Simulation summary

We ran DFT-LDA on Mo$_{2}$NbTaAs$_{8}$ (Pm) (remark: doubtful: it includes the strain energy of another functional's geometry) and found that its enthalpy of formation is -0.42 eV per atom.

When a neutral vacant Ca site in CaK$_{3}$HP$_{2}$O$_{8}$ (C2/m) (calculated in a cell of 60 atoms) is calculated with DFT-LDA, the calculated widest gap in the density of states around E$_{F}$ is 4.951 eV and the calculated HOMO-LUMO energy gap ΔE$_{HL}$ is 0.000 eV.

We ran HSEsol on the (100) surface plane of tetragonal tungsten monoboride (7.8 Å thick layer) and found that its electronic density of states near the Fermi level (within about 0.2 eV) is 0.438 states/eV per atom.

We ran DFT (PBEsol) on In$_{3}$RhIr$_{2}$Ti$_{2}$Zr (Amm2) and found that its ΔH$_{mix}$ relative to Zr$_{3}$Ir$_{2}$RhIn$_{3}$ (P-62m) and Ti$_{3}$Ir$_{2}$RhIn$_{3}$ (P-62m) is 12.00 meV atom⁻¹.

When the (110) surface plane of Rb$_{3}$O$_{4}$F (I4/mmm) (11.4 Å thick layer) is calculated with HSE12s (remark: doubtful: it includes the strain energy of another functional's geometry), the E$_{surf}$ is -0.16 J/m^2.

We ran DFT (PBEsol) on zinc selenide (P4$_{2}$/mnm) and found that its enthalpy of formation is -0.62 eV per atom. As measured, ZnSe (F-43m) has a formation enthalpy of -163 kJ/mol (298 K).

We ran r2SCAN meta-GGA on Ti3W (Cmcm) and found that its electronic density of states near the Fermi level (within about 0.4 eV) is 1.422 states/eV per atom.

We ran SevenNet-0 (machine-learned potential) on rhombohedral lanthanum cobalt manganite and found that its shear modulus (VRH average) is 45.34 GPa, its polycrystalline Young's modulus (Hill) is 121.2 GPa, its elastic stiffness coefficient c$_{11}$ is 196.9 GPa, its elastic stiffness coefficient c$_{12}$ is 107.5 GPa, its elastic stiffness coefficient c$_{13}$ is 79.11 GPa and its elastic stiffness coefficient c$_{33}$ is 193.4 GPa.